formula, space group, case, method, remark, result, observed
La2MgO2, "I4/mmm, No. 139", -, HSE06 hybrid DFT, -, D(E) averaged from about 0.2 eV below to about 0.2 eV above E_F 0.487 states/eV per atom, -
Al2In2N3P, "Pmm2, No. 25", -, AM05, -, D(E) averaged from about 0.2 eV below to about 0.2 eV above E_F 0.077 states/eV per atom, -
NbPt3W2, "P4/mmm, No. 123", -, HSE06 hybrid DFT, -, D(E) averaged from about 0.2 eV below to about 0.2 eV above E_F 0.637 states/eV per atom, -
MoRuTi2, "Fm-3m, No. 225", -, LAK, -, D(E) averaged from about 0.2 eV below to about 0.2 eV above E_F 1.014 states/eV per atom; mean Fermi velocity ⟨v_F⟩ 4.494 10⁵ m/s, -
Rh4V, "I4/m, No. 87", -, DFT (PBEsol), -, D(E) averaged from about 0.2 eV below to about 0.2 eV above E_F 1.109 states/eV per atom; isotropic shear modulus μ (Hill approximation) 143.1 GPa; VRH-averaged elastic modulus E 367.5 GPa; c11 455.4 GPa; c12 173.2 GPa; c13 226.2 GPa, -
AgHfTi, "P4/nmm, No. 129", -, vdW-DF-cx, -, D(E) averaged from about 0.2 eV below to about 0.2 eV above E_F 0.707 states/eV per atom, -
CuPtW, "P4/nmm, No. 129", under biaxial strain of -1% in the (110) plane, r2SCAN meta-GGA, -, D(E) averaged from about 0.2 eV below to about 0.2 eV above E_F 0.428 states/eV per atom; strain-induced change in total energy 2.501 meV atom⁻¹; half-trace of the in-plane stress tensor (compression negative) -2.684 GPa, -
SnSe, P3m1, on the lattice of GeSe, DFT-LDA, -, D(E) averaged from about 0.2 eV below to about 0.2 eV above E_F 0.152 states/eV per atom; mean Fermi velocity ⟨v_F⟩ 5.877 10⁵ m/s, -
Ag5Cu, "P4/mmm, No. 123", -, LAK, -, D(E) averaged from about 0.2 eV below to about 0.2 eV above E_F 0.270 states/eV per atom, -
AlB2-type titanium diboride, "P6/mmm, No. 191", under biaxial strain of -1.2% in the (10-10) plane, DFT (PBEsol), -, D(E) averaged from about 0.2 eV below to about 0.2 eV above E_F 0.123 states/eV per atom; strain-induced change in total energy 5.134 meV atom⁻¹; half-trace of the in-plane stress tensor (compression negative) -8.399 GPa, -
AgAu4Ni, "P4/mmm, No. 123", shear strain of +4.5% between the [100] and [001] directions, BEEF-vdW, -, D(E) averaged from about 0.2 eV below to about 0.2 eV above E_F 0.479 states/eV per atom; strain-induced change in total energy 4.959 meV atom⁻¹; σ_shear 2.025 GPa, -
Hf2ZrTaSi2, Fmm2, -, HSE06 hybrid DFT, -, D(E) averaged from about 0.2 eV below to about 0.2 eV above E_F 0.341 states/eV per atom, -
GeNi2Sc2, "Immm, No. 71", -, DFT (PBEsol), -, D(E) averaged from about 0.2 eV below to about 0.2 eV above E_F 0.776 states/eV per atom; isotropic shear modulus μ (Hill approximation) 45.03 GPa; VRH-averaged elastic modulus E 120.8 GPa; Poisson's ratio (Voigt–Reuss–Hill average) 0.342; polycrystalline longitudinal sound velocity 5.561 km s⁻¹; transverse acoustic velocity v_T in polycrystalline form 2.727 km s⁻¹, -
LiNSr2Te, "P4/mmm, No. 123", fixed LiCa2NTe cell, DFT (PBEsol), -, D(E) averaged from about 0.2 eV below to about 0.2 eV above E_F 0.177 states/eV per atom, -
AgHfPdSi2, "I-4m2, No. 119", fixed HfPdCuSi2 cell, LAK, -, D(E) averaged from about 0.2 eV below to about 0.2 eV above E_F 0.265 states/eV per atom, -
Hf2N3Ti2, "Imm2, No. 44", -, r²SCAN+SOC, "doubtful: the average over energy may be far from the value at the Fermi level itself, and can even change the other way", D(E) averaged from about 0.2 eV below to about 0.2 eV above E_F 0.400 states/eV per atom, -
Heusler Fe2MnSi, -, uniaxially strained by +0.75% along [001], DFT-LDA, -, D(E) averaged from about 0.2 eV below to about 0.2 eV above E_F 1.026 states/eV per atom; mean Fermi velocity ⟨v_F⟩ 1.318 10⁵ m/s; spin polarisation near the Fermi level 95.26 %; maximum atom-resolved spin moment 2.272 μB, -
BaIrTe, "P-6m2, No. 187", -, r²SCAN+rVV10, -, D(E) averaged from about 0.2 eV below to about 0.2 eV above E_F 0.826 states/eV per atom, -
1T-manganese diselenide, -, under biaxial strain of +1.5% in the (0001) plane, r²SCAN+rVV10+SOC, -, D(E) averaged from about 0.2 eV below to about 0.2 eV above E_F 0.279 states/eV per atom; maximum atom-resolved spin moment 3.487 μB; maximum absolute local orbital moment 0.024 μB, "unstrained MnSe2 (cubic, Pa-3): ordered moment = 5 μB (for Mn, 4.2 K)"
AuCu, "I41/amd, No. 141", -, OFR2, -, D(E) averaged from about 0.2 eV below to about 0.2 eV above E_F 0.287 states/eV per atom; mean Fermi velocity ⟨v_F⟩ 11.21 10⁵ m/s, -
A15 Nb3Ge, Pm-3n, -, TM, -, D(E) averaged from about 0.2 eV below to about 0.2 eV above E_F 1.407 states/eV per atom, -
Mo2NbTa, "C2/m, No. 12", -, BEEF-vdW, -, D(E) averaged from about 0.2 eV below to about 0.2 eV above E_F 0.736 states/eV per atom; mean Fermi velocity ⟨v_F⟩ 6.219 10⁵ m/s, -
Na2Rh, "Fm-3m, No. 225", -, r²SCAN+SOC, -, D(E) averaged from about 0.2 eV below to about 0.2 eV above E_F 1.383 states/eV per atom; maximum atom-resolved spin moment 1.027 μB; maximum absolute local orbital moment 0.235 μB, -
Rb4SnP2, R-3m, -, r2SCAN meta-GGA, -, D(E) averaged from about 0.2 eV below to about 0.2 eV above E_F 1.178 states/eV per atom, -
Al3Mo2PtW2, "Cmm2, No. 35", -, OFR2, -, D(E) averaged from about 0.2 eV below to about 0.2 eV above E_F 0.614 states/eV per atom, -
RhIrCu4, P4/mmm, -, DFT-LDA, -, D(E) averaged from about 0.2 eV below to about 0.2 eV above E_F 0.992 states/eV per atom, -
AlMn2Si, "P4/mmm, No. 123", -, optPBE-vdW, -, D(E) averaged from about 0.2 eV below to about 0.2 eV above E_F 0.951 states/eV per atom; mean Fermi velocity ⟨v_F⟩ 2.699 10⁵ m/s; spin polarisation near the Fermi level -78.02 %; maximum atom-resolved spin moment 1.274 μB, -
InO2Y, "P63/mmc, No. 194", fixed InBiO2 cell, HSE06 hybrid DFT, -, D(E) averaged from about 0.2 eV below to about 0.2 eV above E_F 0.144 states/eV per atom, -
AgCu2SbTe4, "I-42m, No. 121", -, DFT (PBEsol), -, D(E) averaged from about 0.2 eV below to about 0.2 eV above E_F 0.275 states/eV per atom; isotropic shear modulus μ (Hill approximation) 16.90 GPa; VRH-averaged elastic modulus E 45.91 GPa; c11 68.03 GPa; c12 48.16 GPa; c13 46.18 GPa, -
AgZnZr6, "Pm-3, No. 200", -, r²SCAN+SOC, -, D(E) averaged from about 0.2 eV below to about 0.2 eV above E_F 1.115 states/eV per atom, -
GaMo, "Cmcm, No. 63", -, DFT (PBEsol), -, D(E) averaged from about 0.2 eV below to about 0.2 eV above E_F 0.819 states/eV per atom; mean Fermi velocity ⟨v_F⟩ 3.564 10⁵ m/s, -
Si2TaTi, "Amm2, No. 38", fixed ZrTiSi2 cell, r²SCAN+SOC, -, D(E) averaged from about 0.2 eV below to about 0.2 eV above E_F 0.624 states/eV per atom; mean Fermi velocity ⟨v_F⟩ 3.634 10⁵ m/s, -